DFT results

compound, symmetry, functional, energy of formation [eV/atom], measured
eta-Zr4Ru2N, -, r²SCAN, -0.94, -
BaMgHfSe4, "Pnma, #62", r²SCAN, -1.76, -
MnAl4, "Im-3m, #229", r²SCAN, -0.01, MnAl4 (phase not stated): formation enthalpy -20.6 kcal/mol (298 K)
SrGa4, "I4/mmm, #139", r²SCAN, -0.48, -
LiNi4Co4Ga3O16, "P-4m2, #115", r²SCAN, -1.53, -
CsMgHfF7, "Cmcm, #63", r2SCAN+rVV10, -3.87, -
HgOS, "Ama2, #40", r2SCAN+rVV10, -0.76, -
ZrGeSi, Fdd2, r²SCAN, -0.52, -
KVN2, "I-42d, #122", r2SCAN+rVV10, -0.99, -
Ti2MnCo, "Fm-3m, #225", r²SCAN, -0.27, -
Sc2TaS6, "P-31m, #162", r2SCAN+D4, -1.55, -
PbLaBi4OSe8, "Cm, #8", r2SCAN+rVV10, -0.84, -